compound; space group; case; method; remark; net spin moment of the cell [μB]; largest spin moment on one atom [μB]
LuF3; P-3c1, #165; neutral Lu vacancy, simulation box of 24 atoms; revPBE+D3(BJ); -; 3; 0.565
Li3GaAl2O6; C2/m, #12; neutral antisite Li on the Al sublattice, simulation box of 36 atoms; PBE; -; 2; 0.162
InGaPSb; P3m1, #156; Sn-for-Ga substitution (next to 4 P), 25% Sn doping; r2SCAN; doubtful; 0.116; 0.036
hexagonal perovskite NaBa3Ru2O9; -; La-for-Ba substitution (site 1 of 2), 1 of 6 replaced; r2SCAN+rVV10; not the ground state; 7.001; 1.009
Li4PbSe2I2; P4/mmm, #123; neutral antisite Pb on the I sublattice (4-fold site), simulation box of 36 atoms; r2SCAN; doubtful; 0.333; 0.064
Zn3SSe2; P63mc, #186; I-for-Se substitution (site 1 of 2), 25% I doping; HSEsol; doubtful; 0.250; 0.056
WMoS2Se2; P3m1, #156; neutral antisite Mo on the Se sublattice (next to 3 Mo), -1.5% biaxial strain in the (0001) plane, 24-atom supercell; r2SCAN; -; 2; 1.820
Cd2HgSTe2; P3m1, #156; Bi-for-Te substitution (next to 1 Cd and 3 Hg), 1 of 8 replaced; PBEsol; doubtful: the moment doesn't fit the electron count, so bands are partly filled on this k-mesh; 0.666; 0.134
cubic SrTiO3; Pm-3m, #221; Nb-for-Ti substitution, 1 of 7 replaced; PBEsol; doubtful; 0.172; 0.023
Ga8Te3Se3S2; P3m1, #156; neutral Ga vacancy (site 2 of 8), simulation box of 48 atoms; PBE+D3(BJ); doubtful; 0.138; 0.015
SiO2; P3121; neutral Si vacancy, 27-atom cell; LDA; doubtful: the moment doesn't fit the electron count, so bands are partly filled on this k-mesh; 3.065; 0.791
Sn2S3Se; P3m1, #156; As-for-S substitution (site 3 of 3), 1 of 12 replaced; r2SCAN+rVV10; doubtful; 0.111; 0.031
Al2SiO5; Cmcm; neutral Al-on-Si antisite, 48-atom cell; PBEsol; doubtful: the moment doesn't fit the electron count, so bands are partly filled on this k-mesh; 0.791; 0.155
Cd2GaTaP4; Pmm2, #25; Si-for-P substitution (next to 2 Cd and 2 Ta), 1 of 16 replaced; r2SCAN+rVV10; -; 1; 0.141
Mo4S3Se5; P3m1, #156; Nb-for-Mo substitution (site 2 of 4), 1 of 12 replaced; HSE06; doubtful; 0.332; 0.065
Ga5Al2As7; Cm, #8; neutral Ga vacancy (site 4 of 5), simulation box of 42 atoms; LDA; -; 1; 0.230